Computed values

Within r2SCANh, LiBaTaSe4 (I222) is found to have a formation energy per atom of -1.49 eV/atom.
Within r2SCAN+rVV10, Br7 K1 Mo2 (Fmm2) is found to have a formation energy per atom of -0.99 eV/atom.
Within DFT-r2SCAN, YScAl4 (F-43m) is found to have a formation energy per atom of -0.54 eV/atom.
Within r2SCAN+rVV10, Ac4 Bi1 Br1 O4 (Cmmm) is found to have a formation energy per atom of -3.17 eV/atom.
B1 Co3 O5 (P2/m) was studied in r2SCAN+U, where its formation energy per atom equals -1.65 eV/atom.
Within r2SCAN0, F3 Li1 Sr1 (Pm-3m) is found to have a formation energy per atom of -3.85 eV/atom.
Within DFT-PBE, C1 Ca5 La4 (R3m) is found to have a formation energy per atom of -0.01 eV/atom.
Mg1 Na2 O2 (P-3m1) was studied in DFT-PBE, where its formation energy per atom equals -1.59 eV/atom.